Compound & Case & Theory & Shortest Si-O distance to the leaving ligand in the reactant [Å] & Longest Si-O contact to the leaving ligand before dissociation, in the reactant [Å] & Summed Wiberg-Mayer bond order to the departing ligand & Atoms-in-molecules (AIM) charge on the leaving ligand in the reactant [e] & ΔE$_{elec}$ for dissociation into unrelaxed fragments [kJ mol⁻¹] \\
\hline
gas-phase reaction Si(OMe)3(acac) → Si(OMe)3 + acac & acac: acetylacetonato & PBE0-D3(BJ) & 1.749 & 1.936 & 0.93 & -0.83 & 515 \\